Crystal, Space group, Case, Functional, Remark, Result
VHf2S4Se2, "C2/m, #12", -, HSEsol, -, total magnetic moment per atom 0.11 μB/atom
CdZnSn2Sr2Sb4, "Cm, #8", -, DFT-r2SCAN, -, E_f -0.48 eV per atom
PdTl2F6, Fm-3m, "Sn substituting for Tl, 1 in 8", DFT-PBEsol, doubtful: the result may have an error that comes from the set-up or the analysis, avg. dopant–NN distance (12 neighbors) 2.909 angstrom
Pt3TiTe8, "P-3m1, #164", "neutral Te-site vacancy (VTe) (site 1 of 4), 36-atom cell", HISS, -, "near-Fermi-level density of states (DOS, window half-width ≈ 0.4 eV) 0.316 states/eV per atom"
PtCoSe4, -, "neutral Co-site vacancy (VCo) in a sheet, 36-atom cell, from the pure elements", SevenNet-0 (machine-learned potential), -, defect formation energy 1.60 eV
Ni2WTiSi2(010) surface, "P21/m, #11", 5.4 Å film, DFT-r2SCAN, -, E_surf 2.76 J m-2
Ru5PdGa6, Immm, "(001) surface, 19.1 Å film", DFT-PBEsol, -, workfunction 4.86 eV
PtAuAgZn, P4mm, "Ni substituting for Pt, 1 in 8", DFT-PBEsol, -, ΔE_sub 0.65 eV
Zn3AuNi4, "Pmma, #51", "neutral Au on the Zn site (AuZn) (site 2 of 3), 32-atom cell", vdW-DF-cx, -, "near-Fermi-level density of states (DOS, window half-width ≈ 0.4 eV) 0.659 states/eV per atom"
Cd3ZnTe4, P-4m2, "In substituting for Cd (site 1 of 2), 1 in 12", DFT-PBEsol, -, theoretical maximum gap around the Fermi energy 0.542 eV; theoretical energy gap between occupied and unoccupied states 0.000 eV
AlSrSiH, -, "(11-20) thin film, about 8 Å thick, with F for the outermost H", DFT-HSE06, -, theoretical minimum direct band gap 1.531 eV
AlScHg4Rb2Te8, "P222, #16", -, DFT-r2SCAN, -, hole effective mass (harmonic mean over directions) 1.215 m₀; mixing enthalpy with respect to I222 RbHg2ScTe4 and I222 RbHg2AlTe4 2.327 meV atom⁻¹
YLi3As2, -, "(10-10) thin film, about 11 Å thick (on the ordered crystal's own axes), with Ag for the outermost Li", DFT-HSE06, -, theoretical bandgap energy 0.56 eV
GaAlP2, R-3m, "(11-20) surface, 7.7 Å film", r2SCAN+rVV10, -, E_surf 1.13 J m-2
Sn2ZnCdRb4, "C2/m, #12", "substitutional Ag on the Zn site (AgZn), 1 in 4", DFT-PBEsol, "doubtful: the moment doesn't fit the electron count, so bands are partly filled on this k-mesh", net spin magnetisation per cell 0.750 μ_B; largest local magnetic moment (spin contribution) 0.108 μ_B
Zn4RhZr5, "P4/mmm, #123", -, DFT-PBEsol, -, "near-Fermi-level density of states (DOS, window half-width ≈ 0.4 eV) 0.597 states/eV per atom"
BiSnIn2Au2, "R3m, #160", "neutral In on the Au site (InAu) (next to 1 Bi, 6 In and 1 Sn), 24-atom cell, from the pure elements", DFT-HSE06, doubtful: it includes the strain energy of another functional's geometry, defect formation energy 1.18 eV
SiSTe, "P21/c, #14", -, r2SCAN+D3(BJ), -, a 7.456 angstrom; lattice constant b 7.682 angstrom; cell parameter along the c axis 6.665 angstrom; volumetric mass density 3.572 g cm⁻³; mean NN distance 2.261 angstrom; β (conventional cell) 113.9 °
Ag8Si, "C2/m, #12", -, vdW-DF3-opt1, doubtful, "near-Fermi-level density of states (DOS, window half-width ≈ 0.4 eV) 0.269 states/eV per atom"
ScPtAgZn, -, "(110) film, about 9 Å thick, with Cd for the outermost Ag", DFT-HSE06, -, workfunction 3.88 eV
RhIr3, -, "(0001) thin film, about 11 Å thick, with Co for the outermost Ir", DFT-PBEsol, -, total magnetic moment per atom 0.69 μB/atom
La3V2N6, I4/mmm, "(101) surface, 7.6 Å film", DFT-PBEsol, -, E_surf 1.33 J m-2
NiRh2YB, "P2/m, #10", "substitutional Ga on the B site (GaB), 1 in 6", HSE12, -, "near-Fermi-level density of states (DOS, window half-width ≈ 0.4 eV) 0.072 states/eV per atom"
Ti2Ni2Al, P4/mbm, "(100) surface, 10.1 Å film", DFT-PBEsol, -, workfunction 3.88 eV
CuPbF4(010) surface, "C2/m, #12", 11.5 Å film, DFT-HSE06, -, largest local magnetic moment (spin contribution) 0.813 μ_B
InZn4Ni5, "P4/mmm, #123", "neutral In on the Ni site (InNi) (site 3 of 3), 40-atom cell, from the pure elements", DFT-r2SCAN, -, defect formation energy 1.46 eV
Y3Cu2Zn4, C2/m, "(001) surface, 7.6 Å film", DFT-HSE06, -, "near-Fermi-level density of states (DOS, window half-width ≈ 0.2 eV) 0.786 states/eV per atom"
FeNi3, "P4/nmm, #129", -, PBEsol+DMFT, -, largest paramagnetic-state d-shell local moment at long times 2.034 μ_B; maximum instantaneous local moment of a d shell 2.518 μ_B
KLa2TaO6, R3, -, DFT-r2SCAN, -, a 6.092 angstrom; cell parameter along the c axis 14.43 angstrom
HgZnAs4, "F222, #22", -, DFT-PBEsol, -, "near-Fermi-level density of states (DOS, window half-width ≈ 0.4 eV) 0.141 states/eV per atom"
Na2RhF6, P-31m, "neutral F interstitial, 27-atom cell", DFT-r2SCAN, -, theoretical maximum gap around the Fermi energy 1.881 eV; theoretical energy gap between occupied and unoccupied states 0.000 eV
LaPtBi, P63mc, -, DFT-PBEsol, -, bulk modulus K 84 GPa